Simulation summary

r2SCAN ΔSCF run on hexagonal BN, nearest-neighbor Al(B)–Be(B) pair, at the measured lattice, charge -1, atom: Be with 3 N at 1.55 to 1.62 Å, part of the defect (remark: such values missed their lab check, which had only other elements; functionals differ on Be's initial-state shifts) finished: initial-state contribution to the Be 1s core-level shift relative to substitutional Be on the B site in charge state -1 = 1.06 eV, core-hole screening contribution to the Be 1s binding-energy shift with respect to substitutional Be_B with charge -1 = -0.02 eV
r2SCAN ΔSCF run on wurtzite BeO, nearest-neighbor H(i)–H(i) pair, charge 0, atom: Be with 1 H at 1.61 Å and 4 O at 1.62 to 1.72 Å, 1.6 Å from the defect (remark: such values missed their lab check, which had only other elements; functionals differ on Be's initial-state shifts) finished: initial-state contribution to the Be 1s core-level shift relative to the perfect crystal = 0.62 eV, screening contribution to the Be 1s binding-energy shift with respect to the pristine crystal = -0.15 eV
r2SCAN ΔSCF run on AlAs, nearest-neighbor Be(Al)–V(As) pair, charge 0, atom: Be with 3 As at 2.21 to 2.22 Å, part of the defect (remark: such values missed their lab check, which had only other elements; one k-point can split like atoms by about 0.3 eV; functionals differ on Be's initial-state shifts) finished: initial-state contribution to the Be 1s core-level shift relative to substitutional Be on the Al site in charge state -1 = 0.62 eV